First-principles data

a stack of amorphous HfO2 between TiN(001) electrodes by DFT-r2SCAN (remark: one small model of the interface) -> excess Bader electrons on the electrode per unit interface area -0.62 per nm²